Sr3AlGaAs4 (Cm) was studied in PET-OMat-S (machine-learned potential) (remark: doubtful: the cell and its end members may not have kept one structure), where its energy relative to the composition-weighted average of Sr3Ga2As4 and Sr3Al2As4 in their C2/m forms equals 0.526 meV/atom.